First-principles data

According to HSE06-D3(BJ)//r2SCAN+rVV10, the reaction SiH4(g) → SiH3* + H* (dissociative adsorption; SiH3 goes to the Ge rest atom and H to the Ge adatom) at an adatom and the nearest rest atom (bare Ge and bare Ge) on clean Ge(111)-2×2 with adatoms (1.66 nm² cell) (remark: r2SCAN+rVV10 missed its lab check on barriers) has an energy barrier measured from the adsorbed state of 0.82 eV, a transition state energy with respect to the isolated reactants of 0.45 eV, a ΔE‡_rev of 1.55 eV and an overall energy barrier (largest rise from any state to a later one) of 0.82 eV. At the r2SCAN+rVV10 level, an adatom of Au on free-standing monolayer GaTe (remark: the same atoms are lower as another defect; such values missed their lab check) shows an ε(0/+1) − Ev of 0.61 eV, an Ec − ε(0/+1) of 1.24 eV, a vacuum-referenced (+1/0) charge transition level of -4.93 eV, an ε(-1/0) − Ev of 1.68 eV, an Ec − ε(-1/0) of 0.17 eV and a vacuum-referenced (0/-1) charge transition level of -3.86 eV. At the r2SCAN ΔSCF on r2SCAN+rVV10 geometries level, an O atom (bonded to Mo) of intact adsorbed MoOCl4 on amorphous SiO2 with 4.1 OH per nm² (coverage 0.69 per nm²) (remark: its lab check passed, but had no case like this; one small patch, and a learned potential made the glass; the surface is metastable, as it has a lower form) shows an O 1s core-level binding energy (CLBE, from the surface's pre-adsorption vacuum level, aligned to one measured peak) of 537.98 eV, an O 1s core-level shift with respect to the substrate line of -0.22 eV, an initial-state contribution to the substrate-referenced oxygen 1s binding-energy shift of 1.51 eV and a ΔBE_final(O 1s) vs. substrate peak of -1.73 eV. At the r2SCAN meta-GGA level, B at the Σ3 (112)[1-10] symmetric tilt grain boundary in fcc Ir (substituting on the most open Ir site, one solute atom per 0.72 nm²) (remark: this method missed its lab check; the solute relaxes over 1 Å off that site) shows a solute segregation energy, referenced to an interstitial site in bulk Ir (negative values favour segregation) of -0.12 eV. According to ωB97M-V/C-PCM//B3LYP-D4 with no outer waters, the solution-phase equilibrium C3H3N2⁻ + [Pb(H2O)6]²⁺ ⇌ [Pb(C3H4N2)(OH)(H2O)2]⁺ + 3 H2O (solvent: water) (ligand, in any protonation state: pyrazole) (remark: the same calculation in ωB97M-V/SMD missed its lab check) has a common logarithm of the equilibrium binding constant at 25 °C of 19.5. At the scalar-relativistic MP2 level, an isolated pair of neutral O and Zr atoms (lowest electronic state found, spin-unrestricted) (remark: unlike r2SCAN's) shows a net number of unpaired spins at a separation of 0.8 Å of 2, a net number of unpaired spins at a separation of 1.2 Å of 0.00, a net number of unpaired spins at a separation of 1.3 Å of 0.00, a net number of unpaired spins at a separation of 1.4 Å of 0.00 and a net number of unpaired spins at a separation of 1.5 Å of 0.00. According to HSE06 on r2SCAN geometries, an O atom (bonded to 3 In and 1 Zn; to 2 In and 1 Zn without the defect; 3.79 Å from the defect) at interstitial H (charge -1; as a hydroxyl; nearest metals Zn at 2.4 Å, Ga at 2.4 Å, Ga at 2.8 Å, Ga at 3.4 Å and Ga at 3.6 Å) in amorphous InGaZnO4 (cooled at 270 K/ps) (remark: such values missed their lab check; a learned potential made the glass; metals trap two of the electrons, and in HSE06 such forms are almost never as stable as charge +1; includes a lasting rearrangement of the glass) has a nuclear quadrupole coupling constant C_Q of ¹⁷O of -1.03 MHz. At the r2SCAN-D4/SMD//B3LYP-D4 with 12 explicit outer waters level, the proton dissociation step [In(H2PO4)(H2O)5]^2+ <=> [In(HPO4)(H2O)5]^+ + H^+ in water (ligand, in any protonation state: phosphate) (remark: the same calculation in ωB97M-V/SMD missed its lab check; the method's mean absolute error on like measurements is 2.6 log units) shows a dissociation constant (pKa, 25 °C) of -1.3. According to HSE06 on r2SCAN geometries, an O atom (bonded to 2 In and 1 Ga at 1.89 to 2.09 Å) in amorphous In-Ga-Zn oxide (In:Ga:Zn = 2:2:1) (defect-free, quenched sample 2) (remark: such values missed their lab check; a learned potential made the glass) has a nuclear quadrupole coupling constant C_Q of ¹⁷O of 6.26 MHz. At the r2SCAN meta-GGA level, an O atom (bonded to 1 In and 2 Ga at 1.88 to 2.13 Å) in a-InGaZnO (In:Ga:Zn = 4:1:1) (quenched sample no. 2, free of defects) (remark: such values missed their lab check; a learned potential made the glass) shows a nuclear quadrupole coupling constant C_Q of ¹⁷O of 5.87 MHz and an electric-field-gradient (EFG) asymmetry η of 0.23. At the r2SCAN meta-GGA level, polar orthorhombic Hf0.5Zr0.5O2 (space group 29) with a cation-site Te fraction of 12.5% (relaxed lattice parameters and positions (zero stress), one Hf14Zr14Te4O64 SQS, no configurational averaging) (remark: not checked against measurements) shows an arithmetic mean of the Voigt and Reuss bulk moduli of 195 GPa and a GH of 100 GPa. According to r2SCAN meta-GGA, a V_Hf center in orthorhombic hafnium monosilicide (Pnma) has a ΔV_rel, 96-site supercell of -2.4 Å^3. According to HISS, H_i in a-In-Ga-Zn-O (In:Ga:Zn = 3:2:1) (remark: a learned potential made the glass; leaves out levels buried in the valence band) has a standard deviation over sites of the occupied Kohn-Sham level of H, charge -1 of 0.21 eV. At the LC-ωPBE-D3(BJ)/SMD//B3LYP-D4 level, water attack on the SiN_x model cluster Si(NHSiH3)(NH2)2-NHSiH3 in the aqueous phase with rupture of the Si–N bond (in neat water with 3 additional explicit waters, associative route) (remark: this method missed its lab check) shows a G_rel of the reactant complex (RC) at 25 °C, with the infinitely separated reactants set to zero of 13.4 kJ mol⁻¹, a ΔG of TS1 for Si-O bond formation at 25 °C with respect to the separate reactants of 76.9 kJ mol⁻¹, a ΔG of the first intermediate (adduct) vs. separated reactants at 25 °C of -7.3 kJ mol⁻¹, a Gibbs free energy change from the isolated reactants to the second transition state (hydrogen transfer) at 25 °C of 34.0 kJ mol⁻¹, a Gibbs free energy of the second intermediate (adduct) relative to the separated reactants at 25 °C of 28.7 kJ mol⁻¹ and a Gibbs free energy of the third intermediate (adduct) relative to the separated reactants at 25 °C of 10.0 kJ mol⁻¹. At the HSE06-D3(BJ)//r2SCAN+rVV10 with a ωB97M-V cluster correction level, the reaction GeCl2(g) + H* → GeHCl2* (insertion in a surface bond) at a surface Ge atom next to Ge on hydrogen-terminated Si(001)-2×1 surface (in-plane supercell area of 2.36 nm²) (remark: not checked against measurements) shows an E(pre-reaction complex) − E(surface) − E(gas-phase reactant) of -0.61 eV and an energy change on forming the product from the separated reactants of -1.08 eV. According to HISS + transition-state theory with a kT/h prefactor, a silicon dangling bond with two O back-bonds and one Si back-bond near the SiO2/Si(110) interface (1.4 Å into the amorphous SiO2 from interface 1, total charge 0, reaction: Si-H + HF → Si-F + H2) (remark: one path at one site in one model; not checked against measurements) has a common logarithm of the forward rate coefficient in s⁻¹, with zero-point correction, at 125 °C of -6.4 and a common logarithm of the forward rate coefficient in s⁻¹, with zero-point correction, at 400 °C of 1.7. According to DD-r2SCAN, a N_i center in wurtzite gallium mononitride (most favourable atomic arrangement for each defect charge) (remark: not checked against measurements) has an ε(0/+1) − Ev of 2.25 eV, a pressure coefficient of ε(+1/0) − EV of -5 meV/GPa and a linear pressure coefficient of E_CBM − ε(+1/0) of 43 meV/GPa. According to transition-state theory on PBEsol with r2SCAN+rVV10's prefactor, a single sulfur atom on the (111) face of platinum (remark: the same calculation in r2SCAN+rVV10 missed its lab check on barriers) has a surface-diffusion hop rate per path, lowest-barrier direction, 25 °C of 3.9 s⁻¹, a surface-diffusion hop rate per path, lowest-barrier direction, 100 °C of 1100 s⁻¹, a surface-diffusion hop rate per path, lowest-barrier direction, 250 °C of 730000 s⁻¹ and a surface-diffusion hop rate per path, lowest-barrier direction, 400 °C of 2.6e+07 s⁻¹. At the r2SCAN+rVV10 level, Se(SiMe3)2 adsorbed on bare Cu(111) (coverage 0.67 per nm², reacted: split into SeSiC3H9 (on Cu) and SiC3H9 (on Cu), 1 Se-Si bond opened) (remark: this method missed its lab check; other products may be lower) shows a reactive adsorption energy E_ads vs. gas-phase adsorbate (more negative = stronger binding) of -1.97 eV. At the r2SCAN meta-GGA level, a Cd_Mo center in alpha-moly disilicide (remark: not checked against measurements) shows a lowest principal elastic dipole moment (positive sign: defect expands the lattice) of 8.1 eV, an intermediate eigenvalue of the elastic dipole tensor (positive for lattice expansion) of 14.8 eV and a maximum eigenvalue of the elastic dipole tensor Pij (positive = expansive) of 14.8 eV. At the harmonic transition-state theory on optB88-vdW//rev-vdW-DF2 level, the reaction Al(N(CH3)3)* → Al* + N(CH3)3* on Al/Ir-terminated IrAl(110) (remark: the same calculation in rev-vdW-DF2 missed its lab check on barriers) shows a log10(kf/s⁻¹) at 200 °C of 2.2, a log10(kf/s⁻¹) at 300 °C of 4.1, a log10(kf/s⁻¹) at 400 °C of 5.5 and a log10 of the reverse rate constant in s⁻¹ at 300 °C, per site at unit coverages of 7.9. At the RPBE//rev-vdW-DF2 level, the AlH3Cl* + TiCl3* ⟶ TiHCl3* + AlH2Cl* step at the Al-terminated γ-TiAl (110) slab (remark: a bond is so stretched that an adsorbate may be little more than its pieces; may include the slab's own magnetism) shows an activation energy relative to the separately adsorbed reactants of 0.23 eV. According to r2SCAN meta-GGA, the V_Al–O complex in cubic gold dialuminide (Fm-3m) (remark: not checked against measurements) has a common logarithm of the vacancy content per matrix atom that puts half of the O in O–vacancy complexes at 100 °C of -12.9, a common logarithm of the vacancy content per matrix atom that puts half of the O in O–vacancy complexes at 400 °C of -7.2 and a common logarithm of the vacancy content per matrix atom that puts half of the O in O–vacancy complexes at 800 °C of -4.6. According to optB88-vdW//r2SCAN+rVV10, the reaction SiMe2Cl2 → C2H5Cl2Si* + H* (by C-H scission; SiMe2Cl2 = dichlorodimethylsilane) on clean (0001) surface of ruthenium (A = 1.01 nm² per cell) (remark: not checked against measurements) has an energy change from isolated reactants to adsorbed products, surface annealed of -1.05 eV.